{"compound": "dangling bond on a Ga atom bonded to three N, with O added, near the interface of Si3N4 on the polar orientations of Al0.25Ga0.75N", "system": "0.6 Å into Al0.25Ga0.75N from its metal-face (0001) plane, which forms interface 1 with Si3N4", "method": "HSE06", "remark": "one site in one model; the site was built around H, so may be tight; a lower structure may be missing; the passivant also bonds to other atoms; not checked against measurements", "passivation reaction energy (negative if exothermic) exchanging atoms with O2 molecules (Fermi level at mid-gap of Al0.25Ga0.75N) [eV]": -2.78, "passivation reaction energy (negative if exothermic) from H2O, releasing H2 (Fermi level at mid-gap of Al0.25Ga0.75N) [eV]": -0.16}